{"compound": "triclinic In5 Sb3 Sn1 Te1", "space_group": "P1, #1", "method": "DFT-PBEsol", "formation energy [eV per atom]": -0.08}
{"compound": "monoclinic Cd3 Hg1 S3 Se1", "space_group": "Cm, #8", "method": "DFT-r2SCAN", "formation energy [eV per atom]": -0.66}
{"compound": "orthorhombic Nb5 Sc1 Ta3", "space_group": "Imm2, #44", "method": "r²SCAN+D3(BJ)+SOC", "remark": "doubtful: it includes the strain energy of another functional's geometry", "formation energy [eV per atom]": 0.08}
{"compound": "monoclinic S5 Se1 Sn2 V1", "space_group": "Cm, #8", "system": "ultrathin sheet, layer count 1", "method": "vdW-DF", "remark": "doubtful: it includes the strain energy of another functional's geometry", "formation energy [eV per atom]": -0.49}
{"compound": "monoclinic Fe2 S4 V1", "space_group": "Cm, #8", "method": "TM", "remark": "doubtful: it includes the strain energy of another functional's geometry", "formation energy [eV per atom]": -0.73}
{"compound": "orthorhombic Cr4 N1", "space_group": "Fdd2, #43", "method": "PET-OMat-S (machine-learned potential)", "formation energy [eV per atom]": -0.17}
{"compound": "triclinic Cd3 Hg2 S4 Se2 Zn1", "space_group": "P1, #1", "method": "PET-OMat-S (machine-learned potential)", "formation energy [eV per atom]": -0.49}
{"compound": "monoclinic In3 Ni7", "space_group": "C2/m, #12", "method": "DFT-PBEsol", "formation energy [eV per atom]": -0.07}
{"compound": "orthorhombic Ag1 Au3 Ba1 Mg6", "space_group": "Amm2, #38", "method": "DFT-PBEsol", "formation energy [eV per atom]": -0.46}
{"compound": "orthorhombic Ba2 O5 W1", "space_group": "Pnma, #62", "method": "rVV10", "remark": "doubtful: it includes the strain energy of another functional's geometry", "formation energy [eV per atom]": -2.93}
{"compound": "hexagonal Ge1 S1", "space_group": "P63mc, #186", "system": "ultrathin sheet, layer count 1", "method": "DFT (LDA)", "formation energy [eV per atom]": -0.19}
{"compound": "monoclinic Se4 V1 Zr1", "space_group": "P2/m, #10", "method": "DFT (LDA)", "remark": "doubtful: it includes the strain energy of another functional's geometry", "formation energy [eV per atom]": -0.91}
{"compound": "tetragonal Hf5 Si4", "space_group": "P41212, #92", "method": "optB88-vdW", "remark": "doubtful: it includes the strain energy of another functional's geometry", "formation energy [eV per atom]": -0.75}
{"compound": "orthorhombic Pd1 Pt4 Yb1", "space_group": "Cmmm, #65", "method": "DFT-PBEsol", "remark": "doubtful: two programs disagree under PBEsol", "formation energy [eV per atom]": -0.55}
{"compound": "tetragonal Ag1 Al5 Se8", "space_group": "P-42m, #111", "method": "DFT-PBEsol", "formation energy [eV per atom]": -0.73}
{"compound": "rhombohedral Bi3 S6 Sc1", "space_group": "R-3, #148", "method": "MACE-MPA-0 (machine-learned potential)", "formation energy [eV per atom]": -0.71}
{"compound": "BaBePH", "space_group": "P3m1", "method": "DFT-PBEsol", "formation energy [eV per atom]": -0.72}
{"compound": "monoclinic As4 B1 Cs6 Ga1", "space_group": "C2, #5", "method": "DFT-PBEsol", "formation energy [eV per atom]": -0.37}
{"compound": "Mg3CdHgSeTe4", "space_group": "Cm", "method": "DFT-HSE06", "formation energy [eV per atom]": -0.83}
{"compound": "tetragonal Hf1 Zn1 Zr4", "space_group": "P4/mmm, #123", "method": "DFT-r2SCAN", "formation energy [eV per atom]": -0.07}
{"compound": "CrNiMo2B2", "space_group": "Pnc2", "method": "DFT-PBEsol", "formation energy [eV per atom]": -0.28}
{"compound": "cubic Cu1 Mg2 Ni1", "space_group": "Fm-3m, #225", "method": "DFT-r2SCAN", "formation energy [eV per atom]": -0.08}
{"compound": "rhombohedral Sn2 Te3", "space_group": "R-3m, #166", "method": "rVV10", "formation energy [eV per atom]": -0.20}
{"compound": "rhombohedral As1 Br6 K1 Li2", "space_group": "R-3, #148", "method": "DFT (LDA)", "remark": "doubtful: it includes the strain energy of another functional's geometry", "formation energy [eV per atom]": -1.41}